[optB88-vdW] NbRb3Se2Te2 (Fmm2, orthorhombic): formation energy = -1.04 eV/atom
[DFT-PBEsol] FeSb2O6 (P42/mnm, tetragonal): density of states within about 0.4 eV of the Fermi level = 0.226 states/eV per atom, spin polarisation near the Fermi level = -83.63 %, largest spin moment on one atom = 3.587 μB
[DFT-r2SCAN] Cu2BeSiS4 (I-42m, tetragonal), Co_Cu, 1 out of 10: lattice constant a = 5.002 Å, lattice constant c = 10.60 Å, mean distance from the doped site to its 4 nearest neighbours = 2.250 Å, change in volume per atom = -0.113 %
[optB88-vdW] Sr4IrO6 (R-3c): largest spin moment on one atom = 0.577 μB
[r2SCAN+D3(BJ)] PtSn3S4Se4 (Pm, monoclinic): lattice constant a = 6.415 Å, lattice constant b = 3.715 Å, lattice constant c = 11.95 Å
[MS0] SnCuAuAg (P21/m, monoclinic), (100) face, 10.2 Å thick film (remark: doubtful): density of states within about 0.2 eV of the Fermi level = 0.397 states/eV per atom
[DFT-r2SCAN] Ni3Rh2 (R-3m, rhombohedral), (10-11) face, 6.7 Å thick film: calculated band gap = 0.00 eV
[DFT-PBEsol] AlPtFeHf (F-43m, cubic), (110) face, 10.9 Å thick film (remark: doubtful): surface energy = 1.93 J/m2